First-principles data

r²SCAN gives a Ti_Zr center in HfZrO4 (HZO) (No. 65) (remark: the spin is unsure) a unpaired electrons (charge +2) of 0.0, a unpaired electrons (charge +1) of 1, a unpaired electrons (charge 0) of 0.0, a unpaired electrons (charge -1) of 1, a unpaired electrons (charge -2) of 2 and a local moment on the Ti atom (charge -1, in its PAW sphere) of 0.86 μB.
r²SCAN gives Zn on Li's site in ferroelectric LiNbO3 (R3c) a unpaired electrons (charge +1) of 0.0 and a unpaired electrons (charge 0) of 1.
r²SCAN predicts that interstitial N in zinc-blende CdS (F-43m) (remark: the spin is unsure; a lower state may be missing) has a unpaired electrons (charge +1) of 2, a unpaired electrons (charge 0) of 1, a local moment on the N atom (charge +1, in its PAW sphere) of 0.72 μB and a local moment on the N atom (charge 0, in its PAW sphere) of 0.50 μB.
r²SCAN predicts that a Mg_i center in tetragonal lead titanate (remark: a lower state may be missing) has a unpaired electrons (charge +2) of 0.0 and a unpaired electrons (charge +1) of 1.
r²SCAN gives a Co_i center in t-zirconia (remark: a lower state may be missing) a unpaired electrons (charge +7) of 2, a unpaired electrons (charge +6) of 1, a unpaired electrons (charge +5) of 0.0, a unpaired electrons (charge +3) of 0.0, a unpaired electrons (charge +2) of 3 and a unpaired electrons (charge +1) of 2.
r²SCAN gives a Nb_Al center in wurtzite aluminum nitride (No. 186) (remark: the spin is unsure) a unpaired electrons (charge +2) of 0.0, a unpaired electrons (charge +1) of 1, a unpaired electrons (charge 0) of 2, a unpaired electrons (charge -1) of 3, a local moment on the Nb atom (charge +1, in its PAW sphere) of 0.71 μB and a local moment on the Nb atom (charge 0, in its PAW sphere) of 1.35 μB.
r²SCAN predicts that Ru on Ti's site in tetragonal BaTiO3 (P4mm) (remark: the perfect host is probably unstable at 0 K; the spin is unsure) has a unpaired electrons (charge +4) of 0.0, a unpaired electrons (charge +3) of 1, a unpaired electrons (charge +2) of 2, a unpaired electrons (charge +1) of 3, a unpaired electrons (charge 0) of 2 and a unpaired electrons (charge -1) of 1.
r²SCAN predicts that a Zn_Ge center in GeSi3 (No. 115) (alloy with an ordered atomic arrangement) (remark: the spin is unsure) has a unpaired electrons (charge -1) of 1, a unpaired electrons (charge -2) of 0.0 and a local moment on the Zn atom (charge -1, in its PAW sphere) of 0.06 μB.